First-principles data

Calculations on an O vacancy (charge +1; the missing O was bonded to 1 In, 1 Ga and 1 Zn; nearest metals Ga at 1.9 Å, Zn at 2.4 Å, In at 2.5 Å, Zn at 2.9 Å and In at 3.5 Å) in amorphous oxide with a metal composition of In:Ga:Zn = 4:2:3 with DFT-r2SCAN (remark: not checked against measurements; a learned potential made the glass; it may ionize in a larger cell; this form is never the stable one in HSE06) yield a standard deviation of the full EPR spectrum due to In, Ga and H hyperfine splittings of 103.8 mT, a standard deviation of the complete electron paramagnetic resonance line shape from hyperfine coupling to all indium, gallium and hydrogen nuclei but the single largest contributor of 33.0 mT and a fractional spin participation ratio in a supercell of approximately 170 atoms of 0.034. Calculations on interstitial H (charge 0; as H on metal; nearest metals Zn at 1.8 Å, In at 2.0 Å, In at 2.7 Å, Zn at 2.9 Å and Zn at 3.6 Å) in amorphous oxide with a metal composition of In:Ga:Zn = 5:1:3 with LAK on r2SCAN geometries (remark: not checked against measurements; a learned potential made the glass; the structure isn't a minimum in HSE06; this form is never the stable one in HSE06) yield a standard deviation of the full EPR spectrum due to In, Ga and H hyperfine splittings of 16.1 mT, a standard deviation of the complete electron paramagnetic resonance line shape from hyperfine coupling to all indium, gallium and hydrogen nuclei but the single largest contributor of 10.0 mT and a fractional spin participation ratio in a supercell of approximately 170 atoms of 0.048. With LAK on r2SCAN geometries, we obtain for an O vacancy (charge +1; the missing O was bonded to 2 Ga and 1 Zn; nearest metals Ga at 1.9 Å, Zn at 2.6 Å, Ga at 2.9 Å, Zn at 3.1 Å and Zn at 3.2 Å) in amorphous oxide with a metal composition of In:Ga:Zn = 1:1:2 (remark: not checked against measurements; a learned potential made the glass; this form is never the stable one in HSE06) a standard deviation of the full EPR spectrum due to In, Ga and H hyperfine splittings of 83.2 mT, a standard deviation of the complete electron paramagnetic resonance line shape from hyperfine coupling to all indium, gallium and hydrogen nuclei but the single largest contributor of 5.3 mT and a fractional spin participation ratio in a supercell of approximately 160 atoms of 0.033. With DFT-r2SCAN, we obtain for an O vacancy holding two H (charge +1; as two H on metals; the missing O was bonded to 3 In and 1 Zn; nearest metals Zn at 1.7 Å, In at 2.3 Å, In at 2.3 Å, In at 2.5 Å and Zn at 3.0 Å) in amorphous InGaZnO<sub>4</sub> (a-InGaZnO<sub>4</sub>) (remark: not checked against measurements; a learned potential made the glass; the structure isn't a minimum in HSE06; this form is never the stable one in HSE06) a standard deviation of the full EPR spectrum due to In, Ga and H hyperfine splittings of 20.1 mT, a standard deviation of the complete electron paramagnetic resonance line shape from hyperfine coupling to all indium, gallium and hydrogen nuclei but the single largest contributor of 15.4 mT and a fractional spin participation ratio in a supercell of approximately 170 atoms of 0.051. Calculations on interstitial H (charge 0; as H on metal; nearest metals Zn at 1.8 Å, Zn at 1.9 Å, Ga at 2.5 Å, Ga at 3.2 Å and Zn at 3.5 Å) in Ga-Zn-O in the amorphous phase (Ga:Zn at. ratio 1:1) with LAK on r2SCAN geometries (remark: not checked against measurements; a learned potential made the glass; the structure isn't a minimum in HSE06; this form is never the stable one in HSE06) yield a standard deviation of the full EPR spectrum due to In, Ga and H hyperfine splittings of 14.4 mT, a standard deviation of the complete electron paramagnetic resonance line shape from hyperfine coupling to all indium, gallium and hydrogen nuclei but the single largest contributor of 2.2 mT and a fractional spin participation ratio in a supercell of approximately 160 atoms of 0.042. Calculations on an O vacancy (charge +1; the missing O was bonded to 2 Ga and 2 Zn; nearest metals Ga at 1.8 Å, Zn at 2.1 Å, Ga at 2.4 Å, Zn at 2.5 Å and Ga at 3.4 Å) in Ga-Zn-O in the amorphous phase (Ga:Zn at. ratio 2:1) with DFT-r2SCAN (remark: not checked against measurements; a learned potential made the glass; this form is never the stable one in HSE06) yield a standard deviation of the full EPR spectrum due to In, Ga and H hyperfine splittings of 121.5 mT, a standard deviation of the complete electron paramagnetic resonance line shape from hyperfine coupling to all indium, gallium and hydrogen nuclei but the single largest contributor of 3.3 mT and a fractional spin participation ratio in a supercell of approximately 170 atoms of 0.026. Calculations on an O vacancy (charge +1; the missing O was bonded to 2 Ga and 1 Zn; nearest metals Ga at 1.7 Å, Zn at 2.0 Å, Ga at 2.6 Å, Zn at 3.4 Å and Ga at 3.5 Å) in amorphous oxide with a metal composition of In:Ga:Zn = 1:2:1 with HSE06 on r2SCAN geometries (remark: not checked against measurements; a learned potential made the glass; this form is never the stable one in HSE06) yield a standard deviation of the full EPR spectrum due to In, Ga and H hyperfine splittings of 138.2 mT, a standard deviation of the complete electron paramagnetic resonance line shape from hyperfine coupling to all indium, gallium and hydrogen nuclei but the single largest contributor of 6.6 mT and a fractional spin participation ratio in a supercell of approximately 170 atoms of 0.020. Calculations on interstitial H (charge 0; as H on metal; nearest metals Zn at 1.7 Å, Ga at 2.0 Å, In at 2.9 Å, In at 3.0 Å and Ga at 3.2 Å) in amorphous oxide with a metal composition of In:Ga:Zn = 2:1:2 with LAK on r2SCAN geometries (remark: not checked against measurements; a learned potential made the glass; the structure isn't a minimum in HSE06; this form is never the stable one in HSE06) yield a standard deviation of the full EPR spectrum due to In, Ga and H hyperfine splittings of 15.5 mT, a standard deviation of the complete electron paramagnetic resonance line shape from hyperfine coupling to all indium, gallium and hydrogen nuclei but the single largest contributor of 7.5 mT and a fractional spin participation ratio in a supercell of approximately 160 atoms of 0.044. Calculations on an O vacancy holding one H (charge 0; with one electron trapped on metals) in amorphous oxide with a metal composition of In:Ga:Zn = 2:3:1 with LAK on r2SCAN geometries (remark: not checked against measurements; a learned potential made the glass; such forms are almost never the stable ones; some sites may ionize in a larger cell) yield a SD of the complete ESR hyperfine pattern from In, Ga and H (8-site average) of 239.8 mT, a total In, Ga and H hyperfine broadening of the ESR signal (1σ), lowest of 8 sites of 65.7 mT, a maximum standard deviation of the full EPR spectrum due to In, Ga and H hyperfine coupling among 8 sites of 601.8 mT and a site-to-site scatter (1σ, 8 sites) in the standard deviation of the entire EPR pattern arising from In, Ga and H hyperfine interactions of 186.7 mT. Calculations on interstitial H (charge 0; as H on metal; nearest metals Zn at 1.7 Å, Zn at 1.8 Å, Zn at 2.9 Å, In at 3.1 Å and Zn at 3.2 Å) in In-Zn-O in the amorphous phase (In:Zn at. ratio 1:2) with HSE06 on r2SCAN geometries (remark: not checked against measurements; a learned potential made the glass; this form is never the stable one in HSE06) yield a standard deviation of the full EPR spectrum due to In, Ga and H hyperfine splittings of 15.2 mT, a standard deviation of the complete electron paramagnetic resonance line shape from hyperfine coupling to all indium, gallium and hydrogen nuclei but the single largest contributor of 9.5 mT and a fractional spin participation ratio in a supercell of approximately 160 atoms of 0.047. With HSE06 on r2SCAN geometries, we obtain for an O vacancy (charge +1; the missing O was bonded to 1 In and 3 Ga; nearest metals In at 2.0 Å, Ga at 2.1 Å, Ga at 2.2 Å, Ga at 2.4 Å and Ga at 3.1 Å) in In-Ga-O in the amorphous phase (In:Ga at. ratio 1:2) (remark: not checked against measurements; a learned potential made the glass; this form is never the stable one in HSE06) a standard deviation of the full EPR spectrum due to In, Ga and H hyperfine splittings of 522.9 mT, a standard deviation of the complete electron paramagnetic resonance line shape from hyperfine coupling to all indium, gallium and hydrogen nuclei but the single largest contributor of 15.9 mT and a fractional spin participation ratio in a supercell of approximately 180 atoms of 0.030. Calculations on an O vacancy (charge +1; the missing O was bonded to 3 In and 1 Ga; nearest metals Ga at 1.9 Å, In at 2.3 Å, In at 2.5 Å, In at 2.8 Å and In at 3.5 Å) in amorphous oxide with a metal composition of In:Ga:Zn = 10:1:1 with DFT-r2SCAN (remark: not checked against measurements; a learned potential made the glass; this form is never the stable one in HSE06) yield a standard deviation of the full EPR spectrum due to In, Ga and H hyperfine splittings of 59.3 mT, a standard deviation of the complete electron paramagnetic resonance line shape from hyperfine coupling to all indium, gallium and hydrogen nuclei but the single largest contributor of 28.1 mT and a fractional spin participation ratio in a supercell of approximately 180 atoms of 0.053.